Computed values

crystal; system; theory; remark; result
(101)-oriented α-cristobalite SiO2 with a single-silanol surface concentration of 4.9 × 10¹⁴ cm⁻²; "C atom (in C2H8NSi; bonded to 2 H, N and C) of the adsorbed product of the step O-SiH2(NEt2)* → O-SiH2(NHEt)* + CH2=CH2 (earlier: SiH2(NEt2)2 binds at O-H and loses NEt2 as HNEt2), surface coverage 0.61 nm⁻²"; r2SCAN+rVV10; the product may have lower forms; "shortest C-H bond distance 1.09 Å; largest bond length d(C–H) 1.10 Å; interatomic distance between bonded C and N atoms 1.48 Å; d_C-C 1.52 Å; z − z(top heavy atom of the adsorbate-free surface) 2.4 Å"
pristine ruthenium (0001) substrate; "C atom (in CH2; bonded to 2 H, and to 3 Ru of the surface) of the adsorbed product of the step Me* → CH2* + H* (earlier: Me is adsorbed alone), surface coverage 0.99 nm⁻²"; r2SCAN+rVV10; the product may have lower forms; "shortest C-H bond distance 1.10 Å; largest bond length d(C–H) 1.22 Å; shortest adsorbate–surface C–Ru distance 2.06 Å; C-Ru bond length to surface (max) 2.14 Å; z − z(top heavy atom of the adsorbate-free surface) 1.4 Å"
hydroxylated monoclinic HfO2(-111), with 2.3 terminal OH and 2.3 bridging OH per nm²; "C atom (in C9H24HfN3; bonded to 2 H, N and C; one of 3 alike) of the adsorbed product of the step O-H* + Hf(NEtMe)4 → O-Hf(NEtMe)3* + HNEtMe, coverage 0.76 per nm²"; r2SCAN+rVV10; the product may have lower forms; "shortest C-H bond distance 1.09 Å; largest bond length d(C–H) 1.10 Å; interatomic distance between bonded C and N atoms 1.48 Å; d_C-C 1.52 Å; z − z(top heavy atom of the adsorbate-free surface) 1.3 Å"
bare (110) face of RuAl; "C atom (bonded to 3 H and N, and to Ru of the surface; one of 4 alike) of intact adsorbed Ta(NMe2)5, surface coverage 1.00 nm⁻²"; r2SCAN+rVV10; at best metastable, as a reacted form is lower; "shortest C-H bond distance 1.10 Å; largest bond length d(C–H) 1.12 Å; interatomic distance between bonded C and N atoms 1.45 Å; interatomic distance of the C-Ru bond (adsorbate to substrate) 2.57 Å; z − z(top heavy atom of the adsorbate-free surface) 2.6 Å"